HSE06-D3(BJ)//r2SCAN+rVV10 run on bare α-quartz SiO2(0001) closed by siloxane bridges, etch step (*O)2SiF2 + HF(g) + H2O(g) → (*O)SiF3 + *OH + H2O(g) (HF breaking the Si-O back bond, with H2O as the proton's relay; once the site has reacted with 2 HF), cell area 1.44 nm² (remark: one edge is a state of the slab's back) finished: lowest unoccupied level of the slab (after the step, with any gaseous product gone, relative to vacuum) = -2.12 eV
r2SCAN ΔSCF on r2SCAN+rVV10 geometries run on bare InAs(110), C atom (in C6H18HfN3; bonded to 3 H and N; one of 6 alike) of the adsorbed product of the step Hf(NMe2)4 → Hf(NMe2)3* + NMe2*, coverage 0.64 per nm² (remark: its lab check passed, but had no case like this; the product may have lower forms) finished: core-level C 1s binding energy (from the vacuum level of the adsorbate-free surface, calibrated to one measured line) = 290.38 eV
r²SCAN run on tungsten carbide (P-6m2), WC-type, uniform triaxial tension (remark: past the first instability in r2SCAN) finished: strain energy (at 12% mean linear strain) = 1164.6 meV/atom, strain energy (at 14% mean linear strain) = 1491.7 meV/atom, strain energy (at 16% mean linear strain) = 1834.5 meV/atom, strain energy (at 18% mean linear strain) = 2187.4 meV/atom, strain energy (at 20% mean linear strain) = 2545.4 meV/atom
binary-encounter-Bethe (BEB) theory on Hartree-Fock orbitals with an ωB97M-V threshold run on gaseous Al(allyl)3, name: tris(allyl)aluminium (remark: this method missed its lab check) finished: peak total electron-impact ionization cross section = 25.2 Å²
r²SCAN run on a-In–Ga–Zn–O with cation ratio In:Ga:Zn = 1:1:2, O atom (bonded to 2 In, 1 Ga and 1 Zn; 3.22 Å from the defect) at an O vacancy (charge +2; the missing O was bonded to 1 Ga and 3 Zn; nearest metals Zn at 1.7 Å, Zn at 2.4 Å, Ga at 2.4 Å, Zn at 3.0 Å and Ga at 3.3 Å) (remark: not checked against measurements; a learned potential made the glass; includes a lasting rearrangement of the glass; without the cell's charged background, about 0.2 eV higher per unit of positive charge; with the core hole its sign may differ) finished: initial-state O 1s binding-energy shift (relative to its element's mean in the defect-free film) = 0.28 eV, initial-state O 1s binding-energy shift (relative to the same atom without the defect) = 0.16 eV
RPBE on r2SCAN+rVV10 geometries run on Mo/o-Hf0.5Zr0.5O2/Mo stack in short circuit ((001)-oriented Pca2_1 film, (110)-oriented metal), 8 cation planes thick, ordered alloy, bcc Mo strained to fit the film, abrupt single-domain model, polarization counted from cubic fluorite, with Zn in place of all the outermost cations and 1 O removed for each outermost cation at its top interface, polarized away from the top interface (remark: not checked against measurements) finished: shift of the top interface's electron barrier from the stoichiometric interface's = 0.78 eV
PBEsol ΔSCF on r2SCAN geometries run on tungstenite (tungsten disulfide) (P63/mmc), hydrogen at an interstitial site neighboring a substitutional molybdenum impurity at the tungsten site (H(i)–Mo(W)), 2H polytype, at the measured lattice, charge +1, atom: W with 1 H at 1.85 Å and 6 S at 2.39 to 2.44 Å, 1.9 Å from the defect (remark: such values missed their lab check, which had only other elements) finished: core-level W 4f binding-energy shift (relative to the perfect crystal) = 0.80 eV
LDA run on monoclinic (P21/c) ZrO2 with N on 1.56% of the anion sites and F on 1.56% of the anion sites, stress-free, Zr32O62NF cell (remark: not checked against measurements) finished: energy relative to the polar Pca21 phase = -41.5 meV per formula unit
RPBE on r2SCAN geometries run on tantalum hemicarbide (P-3m1), substitutional scandium impurity at the tantalum site (Sc(Ta)) (remark: not checked against measurements) finished: solution energy (against bulk Sc and bulk Ta) = 0.55 eV
r2SCAN-D4//ωB97X-D3(BJ) run on gas-phase reaction Hf(CH3)2Cp2 + SiH(NH2)3 → HfH(CH3)2Cp + Si(NH2)3(cyclo[CHCHCHCHCH]), second reactant: a molecular model of a hydride on nitride; surface modeled: silicon nitride (remark: not checked against measurements) finished: reaction enthalpy at 298 K = 171.3 kJ/mol
r²SCAN run on a-In–Ga–Zn–O with cation ratio In:Ga:Zn = 1:3:2, Ga atom (neighbours O at 1.83, 1.89 and 1.93 Å; H at 1.55 Å; nearest metal Ga at 3.11 Å; 1.55 Å from the defect) at an O vacancy with one H 3.8 Å away (charge -1; as H on metal; the missing O was bonded to 3 Ga; the metals nearest to the vacant site are Ga at 1.4 Å, In at 2.1 Å, Zn at 2.4 Å, Ga at 3.3 Å and Ga at 3.4 Å) (remark: not checked against measurements; a learned potential made the glass; metals trap two of the electrons, and in HSE06 such forms are almost never as stable as charge +1; without the cell's charged background, about 0.2 eV higher per unit of positive charge; with the core hole its sign may differ) finished: initial-state Ga 1s binding-energy shift (relative to its element's mean in the defect-free film) = -0.14 eV, initial-state Ga 1s binding-energy shift (relative to the same atom without the defect) = -0.23 eV
r²SCAN run on tin dioxide (P42/mnm), rutile structure, shear on the (001) plane in the [010] direction, remaining stresses relaxed to zero (remark: not checked against measurements) finished: engineering shear strain at the peak stress = 35 %
HSE06 run on zinc-blende InP (F-43m), N on P's site next to P on In's site, in its lowest form at each charge (remark: the pair may not be bound) finished: transition level above the valence band top at a hydrostatic volume change of -1.5% (+2/0) = 0.631 eV, transition level above the valence band top at a hydrostatic volume change of +1.5% (+2/0) = 0.629 eV, transition level above the valence band top at -2% biaxial strain in the (001) plane in the most favourable orientation (+2/0) = 0.579 eV, transition level above the valence band top at +2% biaxial strain in the (001) plane in the most favourable orientation (+2/0) = 0.548 eV, transition level above the valence band top at -1% strain under uniaxial stress along [110] in the most favourable orientation (+2/0) = 0.563 eV, transition level above the valence band top at +1% strain under uniaxial stress along [110] in the most favourable orientation (+2/0) = 0.593 eV
TASK on r2SCAN+rVV10 geometries run on 2H-MoSe2 (P63/mmc) with I on 6.25% of the Se sites (2.0×10²¹ cm⁻³), bulk layered crystal, periodic array of neutral dopants, at the undoped r2SCAN+rVV10 lattice, no spin-orbit coupling (remark: the same calculation in HSE06 missed its lab check) finished: calculated change in the band gap on doping (between the host-like band edges) = -0.192 eV
r2SCAN + Landauer transport run on P-on-Ru substitutional defect at a CsCl-type RuAl Σ5 (210)[001] symmetric tilt CSL boundary, solute coverage of 0.84 nm⁻² (remark: this method missed its lab check on pure metals' clean boundaries; may not be converged) finished: specific resistance added to the clean boundary's = 0.88 fΩ m², specific resistance = 2.68 fΩ m², mean electron reflection probability = 78.2 %, Landauer conductance per area = 0.2915 ×10¹⁵ S/m²
PBEsol on HSE06 geometries run on 4H-SiC (P63mc), Ga on Si's site next to interstitial F, 4H polytype, charge -1, spin 1/2, on the hexagonal site of Si, about C1 symmetry (remark: this charge is never the stable one) finished: net spin on all the C atoms = 0.82 electrons, net spin on all the F atoms = 0.06 electrons, net spin on all the Ga atoms = 0.04 electrons, net spin on all the Si atoms = 0.07 electrons